Computed values

At the hybrid DFT (HSE06) level, In2Sn3S7 (100) in P21/m (top layer S, then SnS, from the bulk band edges) shows a VBM depth below vacuum of 5.85 eV.
At the hybrid DFT (HSE06) level, Ca3Cu2Zn2As4 (01-13) in P-3m1 (top layer Zn, then As, from the bulk band edges) shows a VBM depth below vacuum of 3.52 eV.
At the hybrid DFT (HSE06) level, orthorhombic SiS2 (100) in Ibam (top layer S, then Si, from the bulk band edges) shows a VBM depth below vacuum of 6.88 eV.
At the DFT (r2SCAN) level, cotunnite-type CaH2 (100) in Pnma (top layer H, then H and Ca, from the bulk band edges) shows a VBM depth below vacuum of 5.57 eV.
According to DFT (r2SCAN), half-Heusler DyPtSb (311) (top layer a half layer of Dy, then Sb, from the bulk band edges) (remark: 4f levels left out) has a VBM depth below vacuum of 3.14 eV.
According to hybrid DFT (HSE06), orthorhombic CaHfO3 (100) in Pnma (top layer 2 O, then CaO, from the bulk band edges) has a VBM depth below vacuum of 7.49 eV.
According to r²SCAN+rVV10, Sr2ZnBiP (10-1) in P21/m (top layer Bi, then Sr, from the bulk band edges) has a VBM depth below vacuum of 3.41 eV.
According to r²SCAN+rVV10, ordered In0.25Al0.75Sb (100) in P-43m (top layer a half layer of InAl, then 2 Sb, from the bulk band edges) has a VBM depth below vacuum of 5.00 eV.
According to DFT (r2SCAN), MgP2 (101) in P43212 (top layer Mg (out of MgP), then P (out of MgP) and P, from the bulk band edges) has a VBM depth below vacuum of 5.15 eV.
At the hybrid DFT (HSE06) level, TbRhO3 (010) in Pnma (top layer a half layer of Rh, then O, from the bulk band edges) (remark: 4f levels left out) shows a VBM depth below vacuum of 6.90 eV.
According to DFT (r2SCAN), HP-clinoenstatite MgSiO3 (110) (top layer O, then Mg, from the bulk band edges) has a VBM depth below vacuum of 7.73 eV.
According to r²SCAN+U, KMnHP3O10 (10-1) in C2/c (top layer O (out of PO), then P (out of PO) and 2 O, from the bulk band edges) has a VBM depth below vacuum of 7.66 eV.
According to hybrid DFT (HSE06), the (12-32) surface of Ba3LaInO6 in R-3c (ending in half a plane of La2O2 over O, Ba and 2 O, from the bulk band edges) has a VBM depth below vacuum of 4.55 eV.
According to hybrid DFT (HSE06), C2H7GdO8S (01-1) in P-1 (top layer O, then H, from the bulk band edges) has a VBM depth below vacuum of 8.48 eV.
At the DFT (r2SCAN) level, the (11-20) surface of Mg2InSbO6 in R3 (ending in O over O, O and Mg2InSb, from the bulk band edges) shows a VBM depth below vacuum of 8.04 eV.
At the hybrid DFT (HSE06) level, CaZr4(PO4)6 (0001) in R-3 (top layer Zr, then 3 O, from the bulk band edges) shows a VBM depth below vacuum of 8.55 eV.
At the hybrid DFT (HSE06) level, Cu2CdSnTe3Se (001) in Cm (top layer a half layer of Cu, then TeSe, from the bulk band edges) shows a VBM depth below vacuum of 5.18 eV.
According to hybrid DFT (HSE06), C2H10CdCl4N2 (001) in P21/c (top layer HCl, then H, from the bulk band edges) has a VBM depth below vacuum of 7.64 eV.
According to hybrid DFT (HSE06), the (010) surface of Ti3O3N2 in Cmcm (ending in 2 O over 2 Ti, from the bulk band edges) has a VBM depth below vacuum of 7.21 eV.
According to hybrid DFT (HSE06), Ba3GaSb3 (100) in Pnma (top layer 3 Ba (out of Ba3Sb3), then 3 Sb (out of Ba3Sb3), 2 Ga, Ba3Sb3, Ba3Sb3, 2 Ga, Ba3Sb3, Ba3Sb3 and 2 Ga, from the bulk band edges) has a VBM depth below vacuum of 3.25 eV.
According to r²SCAN+U, Co3Sb4O6F6 (10-11) in R3 (top layer Sb, then O (out of OF) and OF, from the bulk band edges) has a VBM depth below vacuum of 5.73 eV.
According to hybrid DFT (HSE06), SrCaMgSbP (010) in Cmc21 (top layer Sr, then P, from the bulk band edges) has a VBM depth below vacuum of 2.66 eV.
According to DFT (r2SCAN), ThO2 (110) in Fm-3m (top layer a half layer of ThO2, then ThO2, from the bulk band edges) has a VBM depth below vacuum of 5.51 eV.
According to hybrid DFT (HSE06), wurtzite AlSb (10-10) (top layer AlSb, then AlSb, from the bulk band edges) has a VBM depth below vacuum of 5.11 eV. Experiment gives AlSb (F-43m) an ionisation energy of 5.2 eV.